First-principles data

[transition-state theory on PBEsol] one adsorbed copper atom at a step with a triangular microfacet (B type) on the (111) surface of rhodium (remark: the same calculation in r2SCAN+rVV10 missed its lab check on barriers): Γ_edge per path for hops along the step foot at 25 °C = 4600 s⁻¹, Γ_edge per path for hops along the step foot at 100 °C = 260000 s⁻¹, Γ_edge per path for hops along the step foot at 250 °C = 2.6e+07 s⁻¹, Γ_edge per path for hops along the step foot at 400 °C = 3.3e+08 s⁻¹
[transition-state theory on PBEsol] lone W adatom at a square-microfaceted A step on Ru(0001) (remark: the same calculation in r2SCAN+rVV10 missed its lab check on barriers; the adatom is metastable, as it's lower once it enters or rearranges the surface): Γ_edge per path for hops along the step foot at 25 °C = 3e-09 s⁻¹, Γ_edge per path for hops along the step foot at 100 °C = 5.1e-05 s⁻¹, Γ_edge per path for hops along the step foot at 250 °C = 3.4 s⁻¹, Γ_edge per path for hops along the step foot at 400 °C = 1600 s⁻¹